First-principles data

## gas-phase dissociation Si(OMe)3(acac) → Si(OMe)3 + acac, acac: acetylacetonato
B2GP-PLYP-D3(BJ)//ωB97X-D3(BJ) results
remark: not checked against measurements
energy required to break the bond at T = 0 K: 4.44 eV

## TiCl₄* + SiI₃* → TiCl₃* + SiClI₃* on Si/Ti-terminated C54-phase TiSi₂(131), indexed in the a < b < c setting
harmonic transition-state theory on r²SCAN+rVV10//rev-vdW-DF2 results
remark: the same calculation in rev-vdW-DF2 missed its lab check on barriers; the saddle has no imaginary mode on a rigid slab; close to its periodic image, so may depend on the cell's size; a much lower path may exist; a reactant or product has no intact minimum; further bonds break past the saddle
log10 of the site-normalized forward rate constant in s⁻¹ at unit coverages, 200 °C: -5.1
log10 of the site-normalized forward rate constant in s⁻¹ at unit coverages, 300 °C: -2.0
log10 of the site-normalized forward rate constant in s⁻¹ at unit coverages, 400 °C: 0.3

## V-doped SnO₂ (P42/mnm, 4.17% of Sn sites substituted, 1.1×10²¹ cm⁻³), neutral dopants in a periodic supercell, undoped r2SCAN lattice parameters, without SOC
DFT (r2SCAN) results
remark: not checked against measurements
⟨E⟩ − E_VBM of the lowest minority-spin V d conduction-band level: 3.01 eV
low-energy edge of the first minority-spin vanadium d level in the conduction band, referenced to the valence band top: 2.89 eV
top of the lowest vanadium d level, minority spin, in the conduction band, above the valence band edge: 3.17 eV
percent occupancy of the lowest minority-spin V d resonant level in the conduction band: 0.0 %
localisation on the V atom of the lowest minority-spin V d band in the conduction band: 82 %

## cubic Ni (space group Fm3̄m, No. 225), point defect Brᵢ, ferromagnetic, minimum-energy site, Br bonded to 6 Ni, host Ni atoms moved off their lattice sites
RPBE results
remark: rough, from a coarse k-mesh
Ω_rel: 28.2 Å3

## pristine Rh(111), ordered monolayer of the carboxylic acid C7H5F9O2 (R-COOH → RCOO* + ½ H2, R = 1H,1H,2H,2H-perfluorohexyl), 2.68 molecules/nm², 1 per cell
r²SCAN+rVV10 on rev-vdW-DF2 geometries results
remark: not checked against measurements
reaction energy per molecule relative to the uncoated surface and gas-phase molecules (negative = favorable): -1.52 eV
surface work function prior to functionalisation: 5.24 eV

## water-solvated [Pd(C₂H₃O₂)₂(H₂O)₂] complex, square planar, singlet, ligand bound by 2 carboxyl O; ligand, in any protonation state: acetate
ωB97M-V/SMD//B3LYP-D4 with 12 explicit outer waters results
sum of IAO charges on the outer-shell water molecules: -0.03 e

## OH-terminated anatase TiO₂(001) (4.7 terminal OH nm⁻²), I atom (bonded to Hf) of intact adsorbed HfI4, at a coverage of 0.78/nm²
r²SCAN on r²SCAN+rVV10 geometries results
remark: the real surface's full reconstruction is left out
Bader atomic charge q(I) in the electronic ground state: -0.55 e
atoms-in-molecules (AIM) charge on I with the core vacancy present and its charge counted: 0.12 e
increase in the adsorbate's Bader electron population with the core hole (an overestimate of the charge transfer): 0.25

## zinc blende Si₀.₅Ge₀.₅ (space group F4̄3m, No. 216), point defect Mn_{Si}, an ordered alloy, charge 0, spin 3/2, about C3v symmetry, nucleus: Si with 4 Ge at 2.37 to 2.40 Å, 4.01 Å from the atom with the most spin, mean of 3 alike
hybrid DFT (HSE06) results
remark: may be spin-contaminated; sensitive to the k-mesh
Voronoi atomic spin population ρ: 0.005 electrons
PAW-sphere s spin population of the atom: 0.003 electrons
PAW-sphere p spin population of the atom: 0.004 electrons
d contribution to the site's PAW-sphere spin magnetisation: -0.001 electrons

## amorphous multicomponent oxide with In, Ga and Zn cations in a mole ratio of 2:1:1, O atom (bonded to 3 In and 1 Zn; 2.07 Å from the defect) at interstitial H (charge -1; as a hydroxyl; nearest metals Ga at 2.2 Å, Zn at 2.3 Å, In at 2.4 Å, In at 3.0 Å and In at 3.0 Å)
LAK on r²SCAN geometries results
remark: such values missed their lab check; a learned potential made the glass; it may ionize in a larger cell; metals trap two of the electrons, and in HSE06 such forms are almost never as stable as charge +1
¹⁷O quadrupole coupling constant (C_Q): 1.40 MHz

## Ge(001)-2x1:H, reaction GeH3(g) + H* → GeH4(g) (abstraction by a radical) at a surface Sn atom next to Ge, cell cross-section 2.56 nm² parallel to the surface
HSE06-D3(BJ)//r²SCAN+rVV10 with a ωB97M-V cluster correction results
remark: r2SCAN+rVV10 missed its lab check on barriers; no saddle was found
overall activation energy, largest rise from any state to a later one, with desorption included: 0.20 eV

## amorphous In-Ga-Zn oxide (In:Ga:Zn = 4:1:1), O atom (bonded to 3 In; 3.16 Å from the defect) at an O vacancy holding one H (charge +1; as H on metal; the missing O was bonded to 4 In; nearest metals In at 2.1 Å, In at 2.2 Å, In at 2.3 Å, In at 2.8 Å and In at 3.8 Å)
LAK on r²SCAN geometries results
remark: such values missed their lab check; a learned potential made the glass
¹⁷O quadrupole coupling constant (C_Q): 4.77 MHz

## rock salt MgO, Ti_{Mg}–Vac_{O}, charge +1, spin 1/2, about C2v symmetry, nucleus: O with 1 Ti at 2.10 Å and 5 Mg at 2.11 to 2.13 Å, 2.1 Å from the atom with the most spin, mean of 2 alike
r²SCAN on HSE06 geometries results
CQ(¹⁷O): 0.83 MHz
Voronoi atomic spin population ρ: 0.041 electrons

## alpha-quartz SiO₂, point defect Cd_{Si}, charge +2, spin 2, about C2 symmetry, nucleus: O with 2 Si at 1.59 to 1.64 Å, 2.48 Å from the atom with the most spin, mean of 2 alike
r²SCAN on HSE06 geometries results
remark: a lower, rearranged state exists; the ground state is unsure; in a test radical the isotropic part was over 25% off the all-electron value
isotropic ¹⁷O HFCC: -1.54 MHz
¹⁷O dipolar hyperfine coupling T (A∥ = a_iso + 2T): -3.67 MHz

## reaction SiCl₄* → SiCl₃* + Cl* on Si-terminated TaSi₂(101̄2) precovered with 3.9 N(CH₃)₂ per nm², 1.53 nm² of surface per periodic cell
harmonic transition-state theory on r²SCAN+rVV10//rev-vdW-DF2 results
remark: the same calculation in rev-vdW-DF2 missed its lab check on clean surfaces' barriers; the barrier may be too low, as DFT didn't follow the whole path; may be too fast, as any rise to the separated fragments isn't counted
log10(kf/s⁻¹) at 200 °C: -2.3
log10(kf/s⁻¹) at 300 °C: 0.4
log10(kf/s⁻¹) at 400 °C: 2.3
log10 γ (reaction probability per gas-phase collision with the surface, no blocking by the layer, 300 °C): -12.0

## amorphous gallium zinc oxide with an atomic Ga:Zn ratio of 2:1, O atom (bonded to 3 Ga; to 2 Ga and 1 Zn without the defect; 3.57 Å from the defect) at an O vacancy holding one H (charge +1; as H on metal; the missing O was bonded to 2 Ga and 1 Zn; nearest metals Ga at 1.7 Å, Zn at 3.0 Å, Ga at 3.0 Å, Ga at 3.2 Å and Ga at 3.5 Å)
DFT (r2SCAN) results
remark: not checked against measurements; a learned potential made the glass; includes a lasting rearrangement of the glass; without the cell's charged background, about 0.2 eV higher per unit of positive charge; with the core hole its sign may differ
initial-state oxygen 1s core-electron binding energy minus its mean value in the film without defects: -0.04 eV
initial-state chemical shift of the O 1s XPS binding energy from the same atom's defect-free value: 0.27 eV

## H interstitial in amorphous In-Zn-O (In:Zn = 5:1), averaged across sites
HSE06 (relaxed in HSE06) + transition-state theory with r²SCAN prefactors results
remark: a learned potential made the glass; not checked against measurements; in r2SCAN it would probably ionise first at most sites; a larger cell would probably lower r2SCAN's barrier at some sites
log10 of the hop rate (s⁻¹) for the lowest-barrier H jump between metal atoms, charge state -1, 100 °C: 1.5

## baddeleyite-type HfO₂, Nb_{Hf}–Fᵢ, charge +1, spin 1/2, about C1 symmetry, nucleus: O with 1 F at 2.09 Å, 3 Hf at 2.18 to 2.23 Å and 1 O at 2.23 Å, with the most spin
hybrid DFT (HSE06) results
PAW-sphere p spin population of the atom: 0.616 electrons

## clean (110) facet of NiAl, ordered monolayer of the carboxylic acid C5H10O2 (R-COOH → RCOO* + ½ H2, R = butyl), 3.46 molecules/nm², 2 per cell
rev-vdW-DF2 results
remark: this kind of calculation missed its lab check
SAM thickness (uncoated surface's top atom to molecules' top atom, H atoms excluded): 5.3 angstrom

## MoC (space group P-6m2), F trapped at a vacancy of Mo, F next to 5 Mo and 4 C, host C displaced off the lattice sites
DFT (r2SCAN) results
remark: not checked against measurements
vacancy trapping energy of interstitial fluorine neglecting zero-point energy (positive when trapping is favorable): 3.90 eV
vacancy trapping energy of interstitial fluorine with zero-point correction (positive when trapping is favorable): 3.96 eV

## (2×1)-reconstructed Ge(100) surface with one Ge–OH and one Ge–H per dimer, all Ge–OH on the same side of the row, Ga atom (in C2H6Ga; bonded to 2 C, and to 2 O of the surface) of the adsorbed product of the step O-H* + GaMe3 → O-GaMe2* + CH4, at a coverage of 0.78/nm²
PBEsol ΔSCF on r²SCAN+rVV10 geometries results
remark: not checked against measurements; the product may have lower forms
Ga 2p3/2 CLS (ref. Ga bound to 3 C in GaMe3 gas): -1.65 eV

## Ta at the coincidence interface of Rh(111) with N-terminated TiN(111), one solute atom per 1.00 nm², matched at 16:13 surface cells, rotated by 13.9°, TiN strained by -0.4% and -0.4%
DFT (r2SCAN) results
remark: this method missed its lab check; an idealized interface, with no sites tried inside the TiN; the host has moments that may be an artifact
solute-induced change in the work of separation per solute atom in the Rice-Wang model, solute on the TiN side after fracture (negative = embrittling): 1.02 eV
change in Griffith work of interfacial separation due to the solute, per unit area, solute on the TiN free surface after cleavage: 0.16 J/m²

## tetragonal ordered Ga₀.₅Al₀.₅Sb (space group P4̄m2, No. 115), point defect Ag_{Al}, chemically ordered alloy
hybrid DFT (HSE06) results
max. stable charge state q: 0.00 e
lowest stable net charge: -2 e

## gaseous SiH3(nPr), name: propylsilane
G0W0@ωB97X-D3(BJ)//ωB97X-D3(BJ) results
remark: not checked against measurements
binding energy of occupied level 11, counted from the highest, with levels of like energy grouped: 22.3 eV
binding energy of occupied level 12, counted from the highest, with levels of like energy grouped: 25.0 eV

## the gas-phase protolysis Si(CH3)2(OCH3)2 + CH3OH → Si(CH3)(OCH3)3 + CH4
r²SCAN-D4//ωB97X-D3(BJ) results
298 K reaction enthalpy: -118.8 kJ mol⁻¹

## splitting of the silicon model compound SiF₃-SiH₂SiH₃ at the Si-Si bond by HF in water, 3 additional explicit water molecules, 1 M etchant, associative mechanism
PBE0-D3(BJ)/SMD//B3LYP-D4 results
remark: this method missed its lab check; the change with temperature is unreliable; B3LYP-D4 and ωB97M-V disagree, so the saddle may be misplaced
base-10 logarithm of the per-bond Eyring rate in s⁻¹ at 80 °C and an etchant concentration of 1 mol L⁻¹: -2.5

## Si(100)-(2×1), with one I on each dimer atom, etch step (*Si)2(*SiI)SiI + Br(g) → (*Si)2SiIBr + *SiI• (Br• breaking the Si-Si dimer bond), 1.18 nm² cell
RPBE//r²SCAN+rVV10 results
remark: not checked against measurements; includes the strain of a crowded layer; without the halogen atom's spin-orbit coupling
reactant adsorption energy before reaction (negative means binding): -0.52 eV

## H_i in a-In-Sn-Zn-O (In:Sn:Zn = 1:1:1), sample #6, 150 atoms
DFT (r2SCAN) results
remark: a learned potential made the glass; not checked against measurements; the RPA puts such levels lower in energy
+1/-1 charge-state transition level measured downward from the CBM (each charge at its preferred site, non-hydride configurations excluded at -1): -1.44 eV

## Si-rich a-SiN:H (13% H) containing one added Ir atom, q = 0, average of the lowest-energy sites of the cells
PBEsol on r²SCAN geometries results
remark: not checked against measurements; the glass is a bond-switching model; an electronic state is unsure
insertion energy relative to bulk Ir: 0.39 eV
solution energy (atomic Ir reference): -7.99 eV

## N dangling-bond site backed by two Si with H added, close to the Si₃N₄/polar-Al₀.₂₅Ga₀.₇₅N interfaces, 2.8 Å on the a-Si₃N₄ side of interface 1, Al₀.₂₅Ga₀.₇₅N(0001) metal face
TASK results
remark: one site in one model; one charge is only metastable; the glass itself may hold the carrier; a lower structure may be missing; the carrier is trapped on other atoms nearby; the same calculation in HSE06 missed its lab check
+1/0 CTL relative to the Al₀.₂₅Ga₀.₇₅N VBM: 0.31 eV

## Al(iPr-amd)(C₂H₅)* → Al(C₂H₅)* + iPr-amd* on Al-terminated Ni₂Al₃(101̄1), iPr-amd: N,N'-diisopropylacetamidinate
RPBE//rev-vdW-DF2 results
remark: this method puts whole depositions too far uphill
reaction energy for separately adsorbed reactants and products: -0.80 eV

## the reaction Mo((CH3)3CN)2(N(CH3)2)2* → Mo(CH3C(CH2)(CH3)N)((CH3)3CN)(N(CH3)2)2* + H* on Mo(321) precovered with 3.0 N(CH3)2 per nm², 1.67 nm² cell
harmonic transition-state theory on r²SCAN+rVV10//rev-vdW-DF2 results
remark: the same calculation in rev-vdW-DF2 missed its lab check on clean surfaces' barriers; any barrier to entering the layer is left out; may be too fast, as any rise to the separated fragments isn't counted
log10 γ (reaction probability per gas-phase collision with the surface, no blocking by the layer, 300 °C): -5.6

## the gas-phase abstraction Cu(iPr-amd) + Cl → Cu(CH3CH(CH3)NC(CH2)NCH(CH3)CH3) + HCl, iPr-amd: N,N'-diisopropylacetamidinate
PBE0-D3(BJ)//ωB97X-D3(BJ) results
remark: the same calculation in ωB97M-V missed its lab check on transition metals' reaction enthalpies
298 K reaction enthalpy: -34.7 kJ mol⁻¹